transition-state theory on r²SCAN+rVV10 (no better than guessing on published processes) gives the initial uptake of MoO2Cl2 after the inhibitor aniline (100 Pa; a layer with a one-molecule gap in each cell wherever it stays) on bare Mo(110) versus 4H-SiC(0001), with one OH on each top Si atom (precursor gas at 10 Pa) (remark: this method missed its lab check on sticking probabilities; first steps on ideal surfaces, not a film's selectivity; this approach missed its lab check on selectivity; uptake on Mo(110) may be too high; uptake on hydroxylated SiC is rough) a log₁₀(r(Mo(110))/r(hydroxylated SiC)), T = 250 °C of 8.4, a log₁₀(r(Mo(110))/r(hydroxylated SiC)), T = 400 °C of 7.8 and a log₁₀(r(Mo(110))/r(hydroxylated SiC)), T = 550 °C of 7.5.